Computed values

NaCl-type MgO with 4 Be substituted for Mg per 16 formula units, epitaxial (001) film, in-plane biaxial strain of 0%, single quasirandom supercell with P1 symmetry, a ≤ b in pseudocubic notation by LDA (remark: not checked against measurements; includes local shifts around the defects) → polar displacement parallel to a averaged over magnesium sites 0.043 angstrom, mean Mg polar displacement along the b axis 0.047 angstrom, average polar displacement of Mg along c 0.068 angstrom, point-charge polarization with formal ionic charges 49.7 μC cm⁻²